Simulation summary

silver sulfide (Ag2S3) (Fdd2), S 2p3/2 | DFT-HSE06 | binding energy from the valence band top: 162.41 eV